crystal, symmetry, case, functional, remark, highest phonon wavenumber at q = 0 (without LO–TO splitting) [1/cm]
NdRuSi3, I4mm, -, r2SCAN, without LO-TO splitting, 396
AuCOBr, Pmn21, in the CuCOBr lattice, PET-OMAD-S+D3(BJ) (machine-learned potential), without LO-TO splitting, 2091
B5Al2P4As3, R3m, -, PBEsol, without LO-TO splitting, 763
chalcopyrite AgAlSe2, -, "+2% [001] uniaxial strain, lateral dimensions fixed", PBEsol, without LO-TO splitting, 345
nickel scandium germanide Ni2ScGe2, I4/mmm, -, r2SCAN, without LO-TO splitting, 278
IrSnSe, P21/c, -, r2SCAN, without LO-TO splitting, 267
intermetallic MnPtNi4, Cmmm, +1.5% strain applied along the [100] axis, r2SCAN, without LO-TO splitting, 264
BaSrAsI, R3m, -, PET-OMat-S (machine-learned potential), without LO-TO splitting, 140